- Zr2Ti2NbN5 (1 0 0) (space group C2/m, no. 12), 17.9 Å film: GGA-PBEsol specific surface energy 2.8 J m⁻²